Simulation summary

crystal; symmetry; functional; elastic shear modulus [GPa]; Young's modulus (Y) [GPa]; Poisson's ratio; density [g/cc]; hydrostatic bulk modulus [GPa]; universal anisotropy index (5G_V/GR + KV/KR − 6); measured
tetragonal Ni3PtSi2; P4mm, No. 99; r2SCAN; 69.1; 187; 0.36; 9.85; 215; 0.72; -
monoclinic CuMnGaSe3; Cm, No. 8; r2SCAN; 23.1; 61.8; 0.33; 5.15; 62.4; 0.85; -
rhombohedral FePd2Ag; R-3m, No. 166; r2SCAN; 48.9; 132; 0.35; 10.5; 151; 1.4; -
Sr2Pt5Ga4; Fmmm; r2SCAN; 51.8; 134; 0.30; 11; 108; 0.28; -
ScMg4Pd5; P4/mmm; r2SCAN; 31.4; 85.7; 0.36; 6.92; 106; 3.0; -
monoclinic Sb2Se; C2/m, No. 12; r2SCAN+rVV10; 28.8; 74.5; 0.29; 6.52; 58.8; 4.5; -
orthorhombic SrY2S4; Cmcm, No. 63; r2SCAN+rVV10; 35.4; 90.8; 0.28; 3.81; 69.1; 0.38; SrY2S4 (Th3P4 type, I-43d): density 4.25 g/cm³ (X-ray density)
monoclinic Mg7In5; C2/m, No. 12; r2SCAN; 11.7; 32.3; 0.38; 4.46; 44.2; 0.70; -